With MS2, we obtain for Ga<sub>2</sub>AlP<sub>3</sub> in #9 (remark: doubtful: it includes the strain energy of another functional's geometry) a formation energy from the elements of -0.52 eV per atom.
Calculations on HfNiGeSi in P21/m with DFT (PBEsol) yield a volume per atom of 16.2 Å³/atom.
Calculations on Na2MgS2 in P-4m2 with PBE0 yield a computed band gap E<sub>g</sub> of 4.62 eV.
Calculations on the WFe<sub>2</sub>Al (1 1 0) surface in #225 (6.2 Å film) with vdW-DF (remark: not the ground state) yield a density of states N(E) averaged over approximately E<sub>F</sub> ± 0.2 eV of 0.896 states/eV per atom, a spin polarization ratio near the Fermi energy of -5.75 % and a largest local spin magnetic moment μ<sub>spin</sub> of 0.189 μ_B.
With DFT (PBE), we obtain for B6N5P in Cm a unit cell dimension a of 10.02 Å, a unit cell dimension b of 2.664 Å and a unit-cell edge length c of 6.442 Å.
Calculations on the TiVC<sub>2</sub> (10-10) surface in #166 (4.3 Å film) with r2SCAN meta-GGA yield a density of states N(E) averaged over approximately E<sub>F</sub> ± 0.2 eV of 0.559 states/eV per atom.
With PBE+D3(BJ), we obtain for a freestanding sheet of beta-PbO (1 layer) a CBM effective mass of 0.39 mₑ.
Calculations on the neutral O vacancy (VO) (site 4 of 6) in Hf<sub>2</sub>ZrMoO<sub>8</sub> in #38 (24-atom cell) with PBE0@PBE (remark: doubtful) yield a net μ<sub>spin</sub> per cell of 1.997 μ_B and a largest local spin magnetic moment μ<sub>spin</sub> of 2.203 μ_B.
Calculations on a sheet of Sc2Te3 in R-3m (3 layers) with LAK yield a CBM depth below vacuum of 4.76 eV.
Calculations on In substituting for Sn in normal spinel Mg2SnO4 in Fd-3m (1 in 4) with DFT (PBEsol) (remark: doubtful: the moment doesn't fit the electron count, so bands are partly filled on this k-mesh) yield a net μ<sub>spin</sub> per cell of 0.729 μ_B and a largest local spin magnetic moment μ<sub>spin</sub> of 0.101 μ_B.
Calculations on the Al<sub>3</sub>N<sub>2</sub>As (1 0 0) surface in #44 (8.2 Å film) with r2SCAN+SOC yield a CBM depth below vacuum of 3.54 eV.
With DFT (PBEsol), we obtain for TiTaGeSi<sub>3</sub> in #5 a volume per atom of 14.4 Å³/atom.
Calculations on FeNiTe2 in P-3m1 with PET-OMat-S (machine-learned potential) yield a formation energy from the elements of -0.05 eV per atom.
Calculations on the Cs<sub>2</sub>PdC<sub>2</sub> (11-20) surface in #164 (8.6 Å film) with HSE06@PBE yield a valence band maximum below the vacuum level of 3.34 eV.
Calculations on Al<sub>5</sub>PAs<sub>4</sub> in #119 with DFT (PBEsol) (remark: without LO-TO splitting) yield a maximum zone-center phonon frequency (no LO-TO splitting) of 427 1/cm.
With DFT (PBE), we obtain for Ga substituting for Ge (GaGe) (site 1 of 2) in GeSi<sub>4</sub> in #160 (25% Ga) a computed HOMO-LUMO energy gap ΔE<sub>HL</sub> of 0.000 eV.